{"compound": "cubic ordered Zr0.25Ti0.75NiGe", "space_group": "#215", "method": "r2SCAN meta-GGA", "atomic volume [Å³ per atom]": 15.3}
{"compound": "(11-20) rhombohedral ScCrAs2 surface", "space_group": "#166", "system": "5.6 Å thin film", "method": "DFT (PBEsol)", "average nearest-neighbor distance [Å]": 2.504, "slab thickness d between the centres of the outermost atoms [Å]": 4.003, "minimum interatomic distance [Å]": 2.421}
{"compound": "rhombohedral CaTlSCl", "space_group": "#160", "system": "2D sheet, N = 2 layers", "method": "r2SCAN+rVV10", "remark": "doubtful", "ionization potential [eV]": 7.18}
{"compound": "triclinic Y6Si2AsTe3", "space_group": "#2", "system": "neutral Te vacancy (V_{Te}) (site 2 of 2), cell size N_atoms = 36", "method": "r2SCAN+D3(BJ)+SOC", "DOS near E_F (about ±0.4 eV) [states/eV per atom]": 0.297}
{"compound": "CsIBr2", "space_group": "R-3m", "method": "vdW-DF3-opt1", "Debye temperature from elastic wave velocities [K]": 123.4}
{"compound": "monoclinic Mn3TeO8", "space_group": "#12", "system": "O-site N (N_{O}) (site 1 of 3), 12.5% N doping", "method": "r2SCAN+rVV10", "remark": "not the ground state", "DOS near E_F (about ±0.4 eV) [states/eV per atom]": 0.114, "spin polarisation in the vicinity of the Fermi level [%]": 91.15, "net μ_spin per cell [μB]": 10, "largest atomic spin magnetic moment [μB]": 3.294}
{"compound": "orthorhombic YRhAuAg", "space_group": "#47", "system": "Au-site Pt (Pt_{Au}), site fraction 1/8", "method": "DFT (PBEsol)", "remark": "doubtful", "energy of substitution [eV]": -0.77}
{"compound": "HfNb6Mo2", "system": "film with its surfaces parallel to the (001) planes, around 9 Å in thickness, indices relative to the ordered structure's axes, outermost Nb exchanged for V", "method": "DFT (PBEsol)", "DOS near E_F (about ±0.2 eV) [states/eV per atom]": 1.208}